{"compound": "Ti on Ta's site in a stack of amorphous Ta2O5 between TiN(001) electrodes with 5.2 more O per nm²", "system": "2.6 Å from the electrode's outer plane at interface 1, at a site bonded to 1 N + 6 O, 8.6×10¹³ per cm²", "method": "PBEsol", "remark": "one site in one model", "number of electrons the electrode gains from the defect, from Bader analysis": -0.32, "Bader charge of the Ti atom [e]": 2.21}
{"compound": "OH-covered amorphous HfO2 (6.7 nm⁻²)", "system": "etch step *Hf + *OH + HCl(g) → *Hf-Cl + H2O(g) (HCl turning OH into H2O), 1.19 nm² cell", "method": "r2SCAN+rVV10", "remark": "one patch of a glass that a learned potential made; the saddle covers only a later part of the step", "vibrational zero-point correction to ΔE‡, relative to the first structure on the path [eV]": 0.04, "ZPE correction to E_TS (referenced to separated reactants) [eV]": 0.11}
{"compound": "earliest intermediate in the cleavage of the Ge-Si bond joining GeH2(OH) to SiH3 (a SiGe cluster model) by aqueous OH⁻ accompanied by N(CH3)4⁺", "system": "3 further explicit waters, etchant at 1 mol/L, its parts already together, associative path; at this point: adduct", "method": "ωB97M-V/SMD//B3LYP-D4", "WBI of the Ge–Si bond to the leaving group": 0.97, "IAO partial charge of the central Ge [e]": 0.65, "leaving-silicon IAO charge [e]": 0.39}
{"compound": "nitrogen on the oxygen site near the interface of SiO2 on polar-face GaN", "system": "2.6 Å into the amorphous SiO2 from interface 2, the N face, (000-1), of GaN against SiO2, at a site bonded to 2 Si, Fermi level at the VBM of GaN, against N2 molecules and O2 molecules", "method": "r2SCAN", "remark": "one site in one model; includes a wider rearrangement of the stack; not converged with the cell's size; not checked against measurements", "ΔE_f, charge state +2 [eV]": 4.37}
{"compound": "gallium zinc oxide (amorphous, 1 Ga per 5 Zn)", "system": "Zn atom (neighbours O at 1.89, 1.97 and 2.12 Å; H at 1.62 Å; nearest metal Zn at 2.77 Å; 1.62 Å from the defect) at interstitial H (charge -1; as H on metal; nearest metals Zn at 1.6 Å, Zn at 1.8 Å, Zn at 3.0 Å, Zn at 3.0 Å and Zn at 3.2 Å)", "method": "r2SCAN", "remark": "such values missed their lab check; a learned potential made the glass; usually not the lowest form at this charge", "QCC C_Q for Zn-67 [MHz]": 39.8, "quadrupolar asymmetry parameter η_Q": 0.32}
{"compound": "reaction MoHCp(CO)3* → MoH(cyclo[CCHCHCHCH])(CO)3* + H* on Mo(110) precovered with 9.1 CO per nm²", "system": "1.75 nm² cell", "method": "rev-vdW-DF2", "remark": "the barrier may be too high, as the path starts above the reactants' lowest state; a lower path, on which other bonds change too, may exist", "TS C···H distance (bond cleavage) [Å]": 1.49, "magnitude of the imaginary frequency at the transition state in the rigid-slab approximation [cm⁻¹]": 989, "net charge on the adsorbate at the saddle point (Bader partitioning) [e]": -1.79, "ΔZPE‡ (forward) [eV]": -0.15}
{"compound": "TiN", "space_group": "Fm-3m", "system": "vacancy-assisted Cd migration, on Ti's site, paired with a vacancy of Ti", "method": "RPBE on r2SCAN geometries", "remark": "the same calculation in r2SCAN missed its lab check", "activation energy of diffusion at a fixed vacancy concentration [eV]": 3.16}
{"compound": "amorphous Ga-Zn oxide (Ga:Zn = 1:1)", "system": "Zn atom (neighbours O at 1.93, 1.99 and 2.00 Å; H at 1.70 Å; nearest metal Zn at 2.80 Å; 1.7 Å from the defect) at an O vacancy holding one H (charge 0; as H on metal; the missing O was bonded to 1 Ga and 2 Zn; nearest metals Zn at 1.6 Å, Ga at 1.9 Å, Zn at 1.9 Å, Ga at 3.3 Å and Ga at 3.4 Å)", "method": "HSE06 on r2SCAN geometries", "remark": "not checked against measurements; a learned potential made the glass; the isotropic part lacks core polarization; this form is never the stable one in HSE06", "A_iso(⁶⁷Zn) [MHz]": 45.8, "principal ⁶⁷Zn HFCC (smallest in magnitude) [MHz]": 42.7, "intermediate-magnitude principal value of the ⁶⁷Zn hyperfine tensor [MHz]": 43.2, "largest-magnitude principal value of the ⁶⁷Zn hyperfine tensor [MHz]": 51.6}
{"compound": "4H-SiC", "space_group": "P6_3mc", "system": "Ta_Si, 4H polytype, charge 0, spin 1/2, on the quasi-cubic site of Si, about C1 symmetry, nucleus: C with 3 Si at 1.85 to 1.86 Å and 1 Ta at 2.08 Å, 2.08 Å from the atom with the most spin", "method": "r2SCAN on HSE06 geometries", "remark": "not fully relaxed; in a test radical the isotropic part was over 25% off the all-electron value", "A_iso(¹³C) [MHz]": -4.89, "dipolar part of the ¹³C hyperfine interaction, (A∥ − A_iso)/2 [MHz]": 2.23}
{"compound": "otherwise hydrogen-covered silicon (110) surface", "system": "reaction Cl* + H* → HCl(g) (recombinative desorption) at two top atoms that face each other across a trough (Si-Cl and Si-H), 1.25 nm² cell", "method": "r2SCAN+rVV10", "remark": "this method missed its lab check on barriers", "forward activation energy [eV]": 2.96, "E_b,rev referenced to the adsorbed products [eV]": 0.07, "E_a,overall incl. desorption (largest energy increase from any state to a later one) [eV]": 3.12}
{"compound": "β-Si3N4(0001), bare and reconstructed", "system": "one impact of a neutral 35 eV Ar atom, incident along the normal, aimed at a point 0.1 Å from the middle of the widest gap between the top atoms, on a line that passes 0.24 Å from N 1.7 Å below the top and 1.54 Å from Si 1.9 Å below the top, slab at 0 K, depths below the host's highest atom, negative above it", "method": "r2SCAN molecular dynamics", "remark": "one trajectory, not a mean", "potential energy change at 269.9 fs [eV]": 6.08}
{"compound": "alpha-cristobalite SiO2 (101) surface carrying 4.9 × 10¹⁴ single silanols/cm²", "system": "band of the bend of OH bonded to Si (one mode per cell) at the reacting site after the step O-Hf(C5H5)(NMe2)(OH)* + H2O → O-Hf(C5H5)(OH)2* + HNMe2 (earlier: HfCp(NMe2)3 binds at O-H and loses NMe2 as HNMe2, then H2O replaces the grafted group's NMe2 with OH, releasing HNMe2), 1.6 nm² cell", "method": "r2SCAN+rVV10", "remark": "not checked against measurements; the product may have lower forms", "surface-normal component of the infrared intensity per cell [km/mol]": 100}